DFT results

formula  symmetry  functional  remark  formation energy referenced to the Cm phases of In₂Ga₂SSe₃ and In₂Al₂SSe₃ [meV per atom]
In2AlGaSSe3  Cm  DFT-LDA  doubtful: it includes the strain energy of another functional's geometry  -6.256